Computed values

Calculations on the (210) surface plane of cubic zinc sulfide with r²SCAN yield an adsorption energy of whole H2 in r2SCAN of -0.10 eV.
With r2SCAN+U, with Pr³⁺ and U = 5 eV, we obtain for PrNbO₄ (praseodymium niobate) (C2/c) (U: 5, valence: 3) a position of the highest filled 4f level by r2SCAN+U of -0.8 eV and a position of the lowest empty 4f level by r2SCAN+U of 5.0 eV.
With r²SCAN, we obtain for the (112) surface of BaSi2 (I41/amd) a work function of 3.10 eV.
With r²SCAN, we obtain for Rh₇Ta (P4/mmm) a formation energy of -0.29 eV/atom.
With r²SCAN, we obtain for Bi₂AgRbO₄ (C2/m) a net magnetic moment of 0.00 μB/atom.
Calculations on Ga2Hf5N3 (R-3m) with PBEsol yield a bulk modulus of 186 GPa.
With r²SCAN, we obtain for Zr₃CaO (Cmcm) a net magnetic moment of 0.00 μB/atom.
With r²SCAN, we obtain for ZrFe2Si2 (I4/mmm) a volume of 14.3 Å³/atom.
Calculations on Ni₅La₉O₁₉ (Pmma) with r²SCAN yield a net magnetic moment of 0.00 μB/atom.
Calculations on RhSr₁₅Ge₁₆O₄₈ (Fmm2) with r2SCANh yield a calculated band gap of 1.86 eV.
With r²SCAN, we obtain for the (111) surface plane of K₂P₃ (Fddd) a surface energy of 0.26 J/m2.
With HSEsol, we obtain for Al₈In₃NdSb₁₂ (P1) a volume of 31.1 Å³/atom.
Calculations on Ag3NSeO3 (R3c) with r2SCAN+rVV10 yield a shear modulus of 11 GPa and a Young's modulus of 31 GPa.
Calculations on HfTi2Sn (Cmcm) with r²SCAN yield a density of 8.46 g/cm³, an energy above competing phases of -17 meV/atom and a states at Fermi level of 0.36 per eV per atom.
With r²SCAN, we obtain for PbLiF₃ (R3c) a formation energy of -2.79 eV/atom.
With r²SCAN, we obtain for the (110) surface plane of ordered CuGaSe₁.₅S₀.₅ (C2) a surface energy of 0.46 J/m2.
Calculations on Sc₄GeN₃ (P6₃/mmc) with r²SCAN yield a formation energy of -1.83 eV/atom.
Calculations on the (01-11) surface of W2Al (P-3m1) with r²SCAN yield a surface energy of 2.60 J/m2.
With r²SCAN, we obtain for the (201) surface plane of Cu₅Pd₂ (C2/c) a surface energy of 1.48 J/m2.
With r2SCAN+rVV10, we obtain for La3SbO (Pm-3m) a shear modulus of 31 GPa and a Young's modulus of 83 GPa.
With r²SCAN, we obtain for a V_Se× center in CdAg₂SiTe₂Se₂ (C2) (in the selenium-rich limit) a formation energy of 2.02 eV.
With r2SCAN+rVV10, we obtain for the (102) surface plane of ordered Mg₀.₅Cd₀.₅Te (P4̄m2) a surface energy of 0.57 J/m2.
Calculations on 1T-vanadium disulfide with r2SCAN+rVV10 (remark: the magnetic order is undecided) yield a largest atomic moment of 1.04 μB, a magnetisation of 0.22 T, a size of the spin polarisation at Fermi level of 63 % and a lead of parallel spins over the best other order of 3 meV per magnetic atom.
Calculations on the (001) surface plane of AlPt₂Ba (Pmmn) with PET-MAD, on structures that it relaxed and DFT didn't (remark: on (001), O next to Ba, H to Pt) yield an energy of H2O's fragments side by side by a learned potential, which relaxed the structures of -1.52 eV.